Ca<sub>4</sub>GeSe<sub>5</sub> (space group I4) by DFT-HSE06 -> computed energy band gap 2.8 eV
Sr4CaTa3O12 (space group Im-3m) by DFT-r2SCAN -> optical reflectivity R at 450 nm 10 %, optical reflectivity R at 550 nm 7 %, optical reflectivity R at 633 nm 8 %, optical reflectivity R at 650 nm 8 %
MgNiCo<sub>2</sub>O<sub>6</sub> (space group P-1) by r²SCAN+U -> G-modulus 74.9 GPa, Young's modulus 183 GPa, Poisson ratio (ν) 0.22, mass density 4.86 g/cm³, bulk modulus under hydrostatic loading 98.2 GPa, universal anisotropic index 1.0
Mg<sub>12</sub>PdCu<sub>6</sub> (space group Im-3) by DFT-r2SCAN -> ΔH<sub>f</sub> -0.1 eV per atom
AgZn2Cl5 (space group Cmcm) by r²SCAN+rVV10 shifted to the HSE06 gap -> long-wavelength index of refraction 1.76, high-frequency dielectric constant 3.09, refractive index at 589 nm 1.79, birefringence Δn at long wavelengths 0.051, birefringence at 589 nm 0.057, V<sub>d</sub> 37
La<sub>2</sub>Au<sub>4</sub>GaSi<sub>3</sub> (space group P-4m2) by DFT-r2SCAN -> La 5d PDOS at E<sub>F</sub> (states/eV/La atom) 0.54, La 4f PDOS at E<sub>F</sub> (states/eV/La atom) 0.11, Au 5d PDOS at E<sub>F</sub> (states/eV/Au atom) 0.11, Ga 4s PDOS at E<sub>F</sub> (states/eV/Ga atom) 0.11, Ga 4p PDOS at E<sub>F</sub> (states/eV/Ga atom) 0.27, Si 3p PDOS at E<sub>F</sub> (states/eV/Si atom) 0.33
AuInSn (space group P4<sub>2</sub>/mmc) by DFT-r2SCAN -> unscreened plasma energy of the conduction electrons 6.60 eV, smallest principal Drude plasma energy ħω_p 6.21 eV, lowest plasmon energy 12.57 eV, plasmonic figure of merit −ε′/ε″ at 633 nm 0.74, total solar absorptance of an opaque surface 25 %, T<sub>vis</sub> of a 10 nm film 17 %
V<sub>9</sub>O<sub>17</sub> (space group P1) by DFT-HSE06 -> maximum magnitude of the atomic-sphere moment μ(V) 1.44 μ_B, maximum magnitude of the atomic-sphere moment μ(O) 0.10 μ_B
LaTa3O9 (space group P21/m) by DFT-r2SCAN -> b-axis electron effective mass 0.53 m0, electron m* at 18° relative to the c axis 0.95 m0, effective electron mass at 18° to the a* axis 2.2 m0
K<sub>2</sub>YbCuCl<sub>6</sub> (space group Fm-3m) by r²SCAN+rVV10 -> Yb 5d PDOS at E<sub>F</sub> (states/eV/Yb atom) 0.022, Yb 4f PDOS at E<sub>F</sub> (states/eV/Yb atom) 2.55, Cu 3d PDOS at E<sub>F</sub> (states/eV/Cu atom) 1.71, Cl 3p PDOS at E<sub>F</sub> (states/eV/Cl atom) 0.12
BaNdGaO<sub>4</sub> (space group P2<sub>1</sub>2<sub>1</sub>2<sub>1</sub>) by DFT-r2SCAN -> ratio of bulk to shear moduli (K/G) 2.00, longitudinal wave speed c<sub>L</sub> 5.25 km s⁻¹, transverse sound velocity 2.88 km s⁻¹, average elastic wave velocity v<sub>m</sub> 3.21 km s⁻¹, Debye temperature (Θ<sub>D</sub>) 389 K, minimum lattice contribution to the thermal conductivity 1.0 W/m-K
MgPd5Sb (space group P4/mmm) by DFT-r2SCAN -> ΔH<sub>f</sub> -0.5 eV per atom